Simulation summary

We ran RPBE//rev-vdW-DF2 on loss of one H atom from adsorbed SiHCl$_{3}$ to the surface, forming SiCl$_{3}$* and H*, on Si-terminated Mo$_{3}$Si(110) (remark: the saddle is mainly another motion than the bond's breaking; the reactant is unbound in this method, so this means little) and found that its activation barrier from the adsorbed reactant is 0.09 eV. We ran RPBE//rev-vdW-DF2 on Ta–ring bond cleavage on Al-terminated Al$_{3}$Ta(110) (Ta(cyclo[CCHCHCHCH])(CO)$_{4}$* → Ta(CO)$_{4}$* + cyclo[CCHCHCHCH]*) and found that its activation barrier from the adsorbed reactant is 0.15 eV. When conversion of the ring species cyclo[CCHCHCHCH]* to cyclo[CCCHCHCH]* with release of H* onto Ni/Si-terminated NiSi(111) is calculated with r2SCAN+rVV10//rev-vdW-DF2 (remark: the same calculation in rev-vdW-DF2 missed its lab check), the activation barrier from the adsorbed reactant is 0.93 eV. We ran rev-vdW-DF2 on the dissociation of adsorbed CH$_{2}$NH into adsorbed CH$_{2}$N and H on the Hf/N-terminated HfN(100) surface (remark: this method missed its lab check; the program warned about an electronic state) and found that its activation barrier from the adsorbed reactant is 1.52 eV and its energy of the transition state relative to the gas-phase reactant is -0.46 eV.